Calculated properties

According to a collision-limit estimate on r2SCAN-D4//PBE0-D3(BJ), the gas-phase reaction TiMe(OMe)3 → Ti(OMe)3 + Me (remark: not checked against measurements) has a log10 of an upper bound on the high-pressure rate constant in s⁻¹ (200 °C) of -7.6, a log10 of an upper bound on the high-pressure rate constant in s⁻¹ (300 °C) of -3.0 and a log10 of an upper bound on the high-pressure rate constant in s⁻¹ (400 °C) of 0.3.